Calculated properties

Within r2SCAN+rVV10, a Ti atom (in C9H21O3Ti; bonded to 3 O, and to 2 O of the surface) of the adsorbed product of the step O-H* + Ti(OiPr)4 → O-Ti(OiPr)3* + iPrOH on anatase TiO2(001) hydroxylated to 4.7 terminal OH groups/nm² (coverage 0.78 per nm²) (remark: the real surface's full reconstruction is left out; the product may have lower forms) is found to have a d_min(Ti–O) of 1.78 Å, a longest Ti–O bond length of 1.89 Å, a shortest adsorbate–surface Ti–O distance of 1.92 Å, a max. Ti-O bond length (adsorbate-substrate) of 2.19 Å and a height h above the top non-H atom of the adsorbate-free slab of 1.3 Å.
A surface Ti atom (bonded to 3 O, and to 2 F and Cl of the adsorbate; 1.2 Å above the adsorbate-free surface's top heavy atom) beside reacted ClF3 (split into Cl (on Ti), 2 × F (on Ti) and HF (with H from the slab, with no bond to the surface)) on O/TiN(111) (1 ML in bulk-continuation N sites, 1/3 of the O present as OH) (coverage 1.08 per nm²) was studied in r2SCAN+rVV10 (remark: an idealized termination; other products may be lower), where its d_min(Ti–O) equals 2.05 Å, its longest Ti–O bond length equals 2.38 Å, its shortest Ti–F bond length to the adsorbate equals 1.78 Å, its Ti-F bond length to adsorbate (max) equals 1.79 Å and its d(Ti–Cl_ads) equals 2.24 Å.